First-principles data

| Crystal | Method | Remark | Result |
|---|---|---|---|
| the gas-phase ligand exchange MoHCl4 + SiH4 → MoH2Cl3 + SiH3Cl | transition-state theory with Eckart tunneling on ωB97M-V//ωB97X-D3(BJ) (ωB97X-V for some structures) | not checked against measurements | log₁₀ of the second-order rate constant (cm³ molecule⁻¹ s⁻¹) in the infinite-pressure limit at 100 °C -19.9; log₁₀ of the second-order rate constant (cm³ molecule⁻¹ s⁻¹) in the infinite-pressure limit at 200 °C -18.6; log₁₀ of the second-order rate constant (cm³ molecule⁻¹ s⁻¹) in the infinite-pressure limit at 300 °C -17.7; log₁₀ of the second-order rate constant (cm³ molecule⁻¹ s⁻¹) in the infinite-pressure limit at 400 °C -17.1 |
| CH2CCC* → CHCCC* + H* on the Sc/Si-terminated ScSi(010) surface (lattice constants c < a < b) | rev-vdW-DF2 | - | transition-state C–H bond length for the bond being broken 1.77 angstrom; ν_imag of the transition state (magnitude, slab frozen) 918 cm-1; net atomic Bader charges summed over the adsorbate in the transition state -2.72 e; zero-point vibrational energy correction to the forward reaction barrier -0.19 eV |